Computed values

formula & case & method & remark & lattice kinetic energy of the slab at time 0.8 fs [eV] & lattice kinetic energy of the slab at time 5 fs [eV] & lattice kinetic energy of the slab at time 9.2 fs [eV] & lattice kinetic energy of the slab at time 13.4 fs [eV] & lattice kinetic energy of the slab at time 17.6 fs [eV] & lattice kinetic energy of the slab at time 22 fs [eV] \\
\hline
α-quartz SiO$_2$(0001) with 9.7 geminal silanols per nm² plus 2.8 HCl per nm² & one impact of a neutral 50 eV Ar atom, incident along the normal, on a line that passes 1.88 Å from Cl 2.1 Å above the top and 0.48 Å from H 0.6 Å above the top, slab at 0 K, depths below the host's highest atom, negative above it & r2SCAN molecular dynamics & the total energy wasn't well conserved; one trajectory, not a mean & 0.00 & 0.00 & 0.00 & 0.05 & 0.49 & 1.79 \\